First-principles data

Calculations on Al2(CN2)3 [R-3c] with r²SCAN+rVV10 yield a largest longitudinal-mode acousto-optic figure of merit of 0.71 10⁻¹⁵ s³/kg, a maximum n⁷p²/(ρv) for Brillouin scattering of 245.8 10⁻⁹ m² s/kg, a pressure coefficient of the mean refractive index of 2.36 10⁻³ per GPa and a stress-optical constant C_max of 12 per TPa.
Calculations on orthorhombic TiGeO4 [No. 65] with DFT-r2SCAN yield an a-axis lattice thermal conductivity at 300 K (r2SCAN, phonon BTE) of 12.88 W/(m·K), a component of the lattice thermal conductivity tensor along b at 300 K (DFT-r2SCAN, BTE) of 16.53 W/(m·K), a c-axis κ_lat at 300 K from first-principles Boltzmann transport (r²SCAN) of 27.61 W/(m·K), a MFP below which phonons contribute 50% of κ_lat at 300 K (r²SCAN, BTE) of 23.5 nm, an average lattice thermal conductivity κL at 300 K without isotope scattering (Boltzmann transport equation, r2SCAN) of 19.31 W/(m·K) and a relative weight of four-phonon processes in the scattering of heat-conducting phonons at 300 K (r2SCAN Boltzmann transport) of 6.4 %.
With r²SCAN+rVV10, we obtain for the (101) surface plane of orthorhombic intermetallic BaCd [No. 63] a surface energy of 0.55 J m-2.
With r²SCANh, we obtain for tetragonal Hg2SnSiP4 [No. 82] an ε(0) of 16.3.
Calculations on trigonal iron aluminum germanide (Fe4AlGe) [No. 156] with time-dependent r²SCAN yield a position of the main maximum of −Im(1/ε) in TD-DFT of 21.0 eV.
With r²SCAN+DMFT at 600 K with U = 7 eV, we obtain for MnTi2O4 spinel (u: 7.0, double counting: following, kelvin: 600) a relative DMFT spectral weight of the magnetic ions at the poorer gap edge (taken as 0 for no gap or a gap set by a wide band) of 0.00 %.
Calculations on Ge2SeS2 [Cc] with DD-RSH-CAM with spin-orbit coupling yield a calculated Eg of 2.61 eV.
Calculations on rhombohedral magnesium mercury sulfide (Mg4HgS5) [No. 160] with DFT-HSE06 yield a calculated min. direct gap of 2.31 eV.